First-principles data

pristine tungsten (110) substrate, surface W atom (bonded to 10 W, and to O of the adsorbate; 0.1 Å above the adsorbate-free surface's top heavy atom; one of 2 alike) beside intact adsorbed Mo(CO)6, coverage 0.88 per nm² / r²SCAN on r²SCAN+rVV10 geometries (remark: at best metastable, as a reacted form is lower) / Q_Bader of W (ground state) 0.23 e / final-state Bader charge of W, including the core-hole charge -0.32 e